Zn segregated at the Σ9 (114)[1-10] symmetric tilt grain boundary in fcc Rh, replacing Rh at the most open boundary site, coverage of one solute atom per 1.23 nm²; DFT-r2SCAN (remark: this method missed its lab check); segregation energy from a substitutional site in bulk Rh (negative if bound) -0.28 eV
molybdenum at the coincidence-lattice interface of rhodium (111) with the nitrogen-terminated (111) face of TiN, most open Rh site, solute density 1/1.00 nm⁻², coincidence cell 16:13, twist 13.9°, ε(TiN) = -0.4%, -0.4%; DFT-r2SCAN (remark: not checked against measurements; an idealized interface, with no sites tried inside the TiN); segregation energy from a substitutional site in bulk Rh (negative if bound) -0.10 eV
chromium at the coincidence-lattice interface of rhodium (111) with the aluminum-terminated (0001) face of α-phase Al₂O₃, Rh-site substitutional solute 3.2 Å off the interface plane, 1 solute per 0.75 nm², 3:1 surface-cell ratio, 30° in-plane rotation, Al₂O₃ under -2.2% and -2.2% strain; DFT-r2SCAN (remark: not checked against measurements; an idealized interface, with no sites tried inside the Al2O3; the cell's two interfaces act on each other across the thin layer; the host has moments that may be an artifact); segregation energy from a substitutional site in bulk Rh (negative if bound) -0.27 eV
Ta at the coherent interface of Rh(111) with Ru(0001), one solute atom per 0.75 nm², matched at 1:1 surface cells, rotated by 0°, Ru strained by -0.6% and -0.6%; RPBE (remark: not checked against measurements; an idealized interface, with no sites tried inside the Ru); segregation energy from a substitutional site in bulk Rh (negative if bound) (most stable site) 0.14 eV
Mg at the coincidence interface of Rh(111) with Ta-terminated WC-type TaN(0001), substituting for Rh 3.3 Å from the interface plane, one solute atom per 1.00 nm², matched at 16:13 surface cells, rotated by 13.9°, TaN strained by 1.5% and 1.5%; DFT-r2SCAN (remark: not checked against measurements; an idealized interface, with no sites tried inside the TaN); segregation energy from a substitutional site in bulk Rh (negative if bound) -0.09 eV